Calculated properties

When Na2BaGeTe4 (I-42m) is calculated with r²SCAN+rVV10, the E(VB) − E(VB−1) is 0.48 eV.
We ran DFT (r2SCAN) on KPaOS2 (P4/mmm, no. 123) and found that its E(VB) − E(VB−1) is 0.90 eV.
When Li2SrThSe4 (P2/m) is calculated with r²SCAN+rVV10, the E(VB) − E(VB−1) is 0.23 eV.
We ran r²SCAN+rVV10 on Na2ThSnSe4 (P2/m, no. 10) and found that its E(VB) − E(VB−1) is 1.25 eV.
When NaCaScF6 (P42nm) is calculated with DFT (r2SCAN), the E(VB) − E(VB−1) is 0.00 eV.
We ran DFT (r2SCAN) on Li3InF6 (P21/c, no. 14) and found that its E(VB) − E(VB−1) is 0.00 eV.
We ran r²SCAN+rVV10 on As2Se2S (R3m) and found that its E(VB) − E(VB−1) is 0.32 eV.
When C15H11NO2 (P-1, no. 2) is calculated with r²SCAN+rVV10, the E(VB) − E(VB−1) is 0.09 eV.
When TlScSnF6 (P3) is calculated with DFT (r2SCAN), the E(VB) − E(VB−1) is 0.36 eV.
We ran r²SCAN+rVV10 on barium thiosilicate (Ba2SiS4) (Pnma, no. 62) and found that its E(VB) − E(VB−1) is 0.00 eV.
When SrBiGaO4 (Cmcm) is calculated with DFT (r2SCAN), the E(VB) − E(VB−1) is 0.00 eV.
When Ra2PbTeO6 (Fm-3m) is calculated with DFT (r2SCAN), the E(VB) − E(VB−1) is 0.97 eV.
When Rb3LaDy2Te6 (C2/m, no. 12) is calculated with r²SCAN+rVV10, the E(VB) − E(VB−1) is 0.00 eV.
When Na3DyBi2Se6 (C2/m) is calculated with r²SCAN+rVV10, the E(VB) − E(VB−1) is 0.39 eV.
When apatite-type Ba2La3Si3O12F is calculated with DFT (r2SCAN), the E(VB) − E(VB−1) is 0.04 eV.
When C17H16O3S (P-1) is calculated with r²SCAN+rVV10, the E(VB) − E(VB−1) is 0.39 eV.